First-principles data

crystal	space group	case	theory	harmonic wavenumber [cm-1]	harmonic wavenumber (64-site cell, one k-point) [cm-1]
diamond cubic Si	Fd-3m	Sn on Si's site next to interstitial N, charge 0, Cs symmetry, local vibrational mode: the 3rd highest of 3, mostly of atoms other than the defect's N	r²SCAN	539	544